First-principles data

one-shot HSE06 on r2SCAN+rVV10 orbitals and geometries predicts that a T-phase (P42/nmc) Hf$_{0.5}$Zr$_{0.5}$O$_2$ (001) film with 6 layers of metal ions and vacuum on both sides (1 O replaced (2 Cl for each) per 26 Å² surface cell per side, layer-by-layer Hf/Zr ordering, indices of the 3.6 × 3.6 × 5.2 Å bulk cell) (remark: not checked against measurements; the bare film is only metastable; it may have no barrier to the lower form; only metastable) has an energy change from the bare film (per O replaced by 2 Cl, taking up HCl and giving off H2O, negative if favorable) of -0.098 eV and a change in ionisation energy from the bare film (from the bulk band edge, mean of both faces) of 1.06 eV.
r2SCAN+rVV10 gives a Pca2_1 ZrO$_2$ (101) slab in vacuum (8 cation layers) (polar c axis, 1×2 supercell, 1 F⁻ adsorbed on the positive surface and as many O replaced by F on the negative surface per 74 Å² cell) (remark: not checked against measurements; includes the effect of the field from its faces' net charge; the bare film is only metastable) an energy change from the bare film (per pair of charges put on the faces, taking up HF and giving off H2O, negative if favorable) of -4.918 eV.
one-shot HSE06 on r2SCAN+rVV10 orbitals and geometries predicts that a free-standing (010) film of 6 cation layers cut from polar orthorhombic (Pca21) HfO2 (polar axis c, with 1 NH3 taken up on each face per 26 Å² cell) (remark: not checked against measurements; the bare film is only metastable) has an energy change from the bare film (per NH3 taken up, negative if favorable) of -1.433 eV.